First-principles data

formula; space group; system; functional; remark; result
OsAl; Pm-3m; He migration by the interstitial mechanism; PBEsol + harmonic transition-state theory on rescaled r2SCAN geometries and vibrations; "not checked against measurements; most of the impurity would be trapped at vacancies, so a measured diffusivity would be lower"; "common logarithm of the diffusion constant in m² s⁻¹ at 100 °C -13.7; common logarithm of the diffusion constant in m² s⁻¹ at 400 °C -10.4; common logarithm of the diffusion constant in m² s⁻¹ at 800 °C -8.9; Arrhenius activation energy E_a of diffusion at 400 °C 0.55 eV; log10 D_0 (D_0 in m²/s, T = 400 °C) -6.3"
an extra F atom in amorphous W4N; -; mean over cells, no tunneling; r2SCAN + harmonic transition-state theory; "not checked against measurements; a most stable site has a host atom moved to another place, and a lower one may have been missed; an unconverged hop may be higher; the glass itself settled at a site, which makes this unsure; a cell of the glass isn't fully settled; the settled glass's own saddles weren't calculated, which makes the barrier unsure; for H in metallic glasses such barriers are mostly above the measured ones; a learned potential made the glass; may be off by several orders of magnitude"; "decadic logarithm of the 25 °C diffusion constant in m²/s -48.7; decadic logarithm of the 100 °C diffusion constant in m²/s -40.3; decadic logarithm of the 400 °C diffusion constant in m²/s -25.3"
trimolybdenum silicide; Pm-3n; sulfur interstitial migration; r2SCAN + harmonic transition-state theory; "not checked against measurements; most of the impurity would be trapped at vacancies, so a measured diffusivity would be lower"; "common logarithm of the diffusion constant in m² s⁻¹ at 100 °C -12.7; common logarithm of the diffusion constant in m² s⁻¹ at 400 °C -10.0; common logarithm of the diffusion constant in m² s⁻¹ at 800 °C -8.7; Arrhenius activation energy E_a of diffusion at 400 °C 0.45 eV; log10 D_0 (D_0 in m²/s, T = 400 °C) -6.6"
Nb2N; P-31m; Cl migration by the interstitial mechanism, at rest Cl takes a site of N and pushes that atom out, in the slowest direction, along [001]; r2SCAN + harmonic transition-state theory; "not checked against measurements; the lowest interstitial has a host atom off its site, which may take a high barrier to reach; in the undisturbed crystal it would dissolve less, bind to vacancies more strongly and perhaps move faster; the small cell strains the saddle, raising its energy; most of the impurity would be trapped at vacancies, so a measured diffusivity would be lower; reaching this path from the most stable site may cost more"; "common logarithm of the diffusion constant in m² s⁻¹ at 100 °C -42.9; common logarithm of the diffusion constant in m² s⁻¹ at 400 °C -26.8; common logarithm of the diffusion constant in m² s⁻¹ at 800 °C -19.3; Arrhenius activation energy E_a of diffusion at 400 °C 2.68 eV; log10 D_0 (D_0 in m²/s, T = 400 °C) -6.7"
molybdenum monophosphide; P-6m2; fluorine interstitial migration, along [001], the fastest diffusion direction; PBEsol + harmonic transition-state theory on rescaled r2SCAN geometries and vibrations; not checked against measurements; "common logarithm of the diffusion constant in m² s⁻¹ at 100 °C -35.4; common logarithm of the diffusion constant in m² s⁻¹ at 400 °C -22.0; common logarithm of the diffusion constant in m² s⁻¹ at 800 °C -15.8; Arrhenius activation energy E_a of diffusion at 400 °C 2.22 eV; log10 D_0 (D_0 in m²/s, T = 400 °C) -5.4"
molybdenum mononitride; Pnma; phosphorus interstitial migration, P on the N site with that N atom displaced, slowest direction, along [100]; r2SCAN + harmonic transition-state theory; "not checked against measurements; the small cell strains the interstitial, raising its energy; the small cell strains the saddle, raising its energy; one saddle of the network is mostly a move of host atoms, with an assumed prefactor; a lower path may have been missed; most of the impurity would be trapped at vacancies, so a measured diffusivity would be lower; reaching this path from the most stable site may cost more"; "common logarithm of the diffusion constant in m² s⁻¹ at 100 °C -58.4; common logarithm of the diffusion constant in m² s⁻¹ at 400 °C -35.3; common logarithm of the diffusion constant in m² s⁻¹ at 800 °C -24.7; Arrhenius activation energy E_a of diffusion at 400 °C 3.83 eV; log10 D_0 (D_0 in m²/s, T = 400 °C) -6.6"
Ni2Al3; P-3m1; C migration by the interstitial mechanism, in the fastest direction, within the (001) plane; r2SCAN + harmonic transition-state theory; not checked against measurements; "common logarithm of the diffusion constant in m² s⁻¹ at 800 °C -9.2; log10 D_0 (D_0 in m²/s, T = 400 °C) -6.9"
tungsten monocarbide; P-6m2; chlorine interstitial migration, Cl displacing C from its lattice site at rest, fast-direction diffusivity, near-isotropic; PBEsol + harmonic transition-state theory on rescaled r2SCAN geometries and vibrations; "not checked against measurements; the small cell strains the interstitial, raising its energy; the small cell strains the saddle, raising its energy; a lower path may have been missed; most of the impurity would be trapped at vacancies, so a measured diffusivity would be lower"; "common logarithm of the diffusion constant in m² s⁻¹ at 100 °C -70.4; common logarithm of the diffusion constant in m² s⁻¹ at 400 °C -42.0; common logarithm of the diffusion constant in m² s⁻¹ at 800 °C -28.8; Arrhenius activation energy E_a of diffusion at 400 °C 4.72 eV; log10 D_0 (D_0 in m²/s, T = 400 °C) -6.6"
V2N; P-31m; F migration by the interstitial mechanism, in the slowest direction, along [001]; RPBE + harmonic transition-state theory on rescaled r2SCAN geometries and vibrations; "not checked against measurements; reaching this path from the most stable site may cost more"; "common logarithm of the diffusion constant in m² s⁻¹ at 100 °C -31.4; common logarithm of the diffusion constant in m² s⁻¹ at 400 °C -20.2; common logarithm of the diffusion constant in m² s⁻¹ at 800 °C -15.0; Arrhenius activation energy E_a of diffusion at 400 °C 1.86 eV; log10 D_0 (D_0 in m²/s, T = 400 °C) -6.3"
ditantalum carbide; P-3m1; boron interstitial migration, along the fastest diffusion direction, in the (001) plane; r2SCAN+rVV10 + harmonic transition-state theory on rescaled r2SCAN geometries and vibrations; "not checked against measurements; one saddle of the network is mostly a move of host atoms, with an assumed prefactor; a lower path may have been missed"; "common logarithm of the diffusion constant in m² s⁻¹ at 100 °C -56.6; common logarithm of the diffusion constant in m² s⁻¹ at 400 °C -34.0; common logarithm of the diffusion constant in m² s⁻¹ at 800 °C -23.5; Arrhenius activation energy E_a of diffusion at 400 °C 3.76 eV; log10 D_0 (D_0 in m²/s, T = 400 °C) -5.9"
niobium(IV) carbide; Fm-3m; nitrogen interstitial migration; PBEsol + harmonic transition-state theory on rescaled r2SCAN geometries and vibrations; "not checked against measurements; the barrier differs much at the rougher settings that chose the path; most of the impurity would be trapped at vacancies, so a measured diffusivity would be lower"; "common logarithm of the diffusion constant in m² s⁻¹ at 100 °C -22.2; common logarithm of the diffusion constant in m² s⁻¹ at 400 °C -15.7; common logarithm of the diffusion constant in m² s⁻¹ at 800 °C -12.7; Arrhenius activation energy E_a of diffusion at 400 °C 1.07 eV; log10 D_0 (D_0 in m²/s, T = 400 °C) -7.6"